We ran DFT (PBEsol) on a supported Cu_6 cluster on bare TiN(100) (most stable configuration found, no reaction with the surface) (remark: the same calculation in r2SCAN+rVV10 missed its lab check) and found that its energy gain per atom on clustering of isolated adatoms (positive if clustering is favourable) is 1.14 eV, its E_detach (one atom to an isolated adatom) is 1.49 eV, its excess energy per atom relative to the bulk metal is 1.02 eV, its binding energy per atom relative to free atoms (positive = bound) is 3.06 eV, its energy to split into supported clusters of 4 and 2 atoms is 2.07 eV and its energy to split into supported clusters of 3 and 3 atoms is 2.51 eV.